Hf2TaMn9 [R-3m] / r2SCAN + SOC / orbital moments (spins along [0.50 1 −0.03], Hf): -0.026 μB / orbital moments (spins along a, Hf): -0.023 μB
monoclinic sodium ferric sulfate [C2/m] / r2SCAN + SOC / orbital moments (spins along [0.65 −0.20 1], Fe): 0.016 μB / orbital moments (spins along [1 −0.88 −0.92], Fe): 0.015 μB
tetragonal Co$_{4}$SrB$_{4}$ [P4$_{2}$/n] / r2SCAN + SOC / orbital moments (spins along a, Co): 0.013 μB
NaCuCrS3 [P21/m] / r2SCAN + SOC / orbital moments (spins along [1 0 0.79], Cu): 0.018 μB / orbital moments (spins along [1 0 0.79], Cr): -0.017 μB / orbital moments (spins along b, Cr): -0.016 μB
W2MnRh9 [P4/mmm] / r2SCAN + SOC / orbital moments (spins along c, Mn): 0.032 μB / orbital moments (spins along a, Mn): 0.028 μB
triclinic VZnP$_{2}$O$_{7}$ [P-1] / r2SCAN + SOC / orbital moments (spins along [0.91 1 −0.55], V): -0.028 μB / orbital moments (spins along [1 −0.58 0.29], V): -0.027 μB
WNi14Cu [P4/mmm] / r2SCAN + SOC / orbital moments (spins along c, W): 0.023 μB / orbital moments (spins along a, W): 0.012 μB
trigonal IrFeCl$_{6}$ [P-31c] / r2SCAN + SOC / orbital moments (spins along c, Cl): 0.005 μB
orthorhombic manganese aluminum [Pmma] / r2SCAN + SOC / orbital moments (spins along a, Mn): 0.016 μB / orbital moments (spins along b, Mn): 0.014 μB
monoclinic VNbO$_{4}$ [P2$_{1}$/c] / r2SCAN + SOC / orbital moments (spins along [0.49 0 1], V): -0.032 μB
CrZrTi2S6 [R3] / r2SCAN + SOC / orbital moments (spins along c, Cr): -0.016 μB / orbital moments (spins along c, Zr): -0.006 μB / orbital moments (spins along a, Cr): -0.015 μB
monoclinic KCr(C$_{2}$O$_{4}$)$_{2}$·2H$_{2}$O [C2/m] / r2SCAN + SOC / orbital moments (spins along [1 0 0.13], Cr): -0.020 μB
hexagonal NiMnAs [P-62m] / r2SCAN + SOC / orbital moments (spins along c, Mn): 0.012 μB / orbital moments (spins along c, Ni): 0.022 μB / orbital moments (spins along a, Mn): 0.012 μB / orbital moments (spins along a, Ni): 0.012 μB
Co6NiAs4 [P-6m2] / r2SCAN + SOC / orbital moments (spins along c, Ni): 0.029 μB
triclinic MoVCrO$_{7}$ [P-1] / r2SCAN + SOC / orbital moments (spins along [−0.16 1 0.39], Cr): -0.029 μB / orbital moments (spins along [0.43 −0.69 1], Cr): -0.028 μB
orthorhombic PtNiCoNb [Pmmm] / r2SCAN + SOC / orbital moments (spins along b, Co): 0.034 μB / orbital moments (spins along c, Co): 0.050 μB
HfRhPt6 [P4/mmm] / r2SCAN + SOC / orbital moments (spins along c, Rh): 0.056 μB / orbital moments (spins along a, Hf): -0.005 μB / orbital moments (spins along a, Rh): 0.106 μB
NaMn2InCl6 [C2/c] / r2SCAN + SOC / orbital moments (spins along b, Mn): 0.005 μB / orbital moments (spins along [−0.43 0 1], Mn): 0.005 μB
orthorhombic IrNiCoFe [Pmmm] / r2SCAN + SOC / orbital moments (spins along a, Fe): 0.091 μB / orbital moments (spins along a, Ni): 0.030 μB / orbital moments (spins along a, Ir): 0.083 μB / orbital moments (spins along c, Fe): 0.071 μB
orthorhombic vanadium digermanide [Fddd] / r2SCAN + SOC / orbital moments (spins along b, V): 0.004 μB
Mn3FeRh4 [Pmmm] / r2SCAN + SOC / orbital moments (spins along a, Fe): 0.060 μB / orbital moments (spins along b, Fe): 0.061 μB
rhombohedral GaRu$_{3}$Sc$_{2}$ [R-3m] / r2SCAN + SOC / orbital moments (spins along c, Ru): 0.042 μB / orbital moments (spins along a, Sc): -0.008 μB / orbital moments (spins along a, Ru): 0.045 μB / orbital moments (spins along a, Ga): -0.003 μB
AgFeP2O7 [P21/c] / r2SCAN + SOC / orbital moments (spins along [1 0 0.37], Fe): 0.015 μB / orbital moments (spins along [−0.18 0 1], Fe): 0.014 μB
L12 Mn3Ir [Pm-3m] / r2SCAN + SOC / orbital moments (spins along c, Mn): 0.032 μB / orbital moments (spins along c, Ir): 0.029 μB / orbital moments (spins along a, Ir): -0.009 μB